Crystal & Symmetry & System & Method & Result \\
\hline
orthorhombic CsPbBr3 & - & (001)-plane biaxial strain: +1.2% & PBEsol & strain energy 0.827 meV/atom; ⟨σ_∥⟩ (tension positive) 0.311 GPa \\
AlBCSe & P3m1 & - & rev-vdW-DF2 & calculated band-gap energy 0.00 eV \\
YScInN3 & I4mm & - & LDA & directional harmonic mean hole mass ⟨1/m_h*⟩⁻¹ 0.379 mₑ \\
NbAlN2 & P-6 & - & PBEsol & D_calc 5.810 g/cm^3; mean nearest-neighbor separation 1.975 Å; a 5.034 Å; c-axis lattice parameter 5.779 Å; mean distance between the Al site and its first-shell neighbors 1.981 Å \\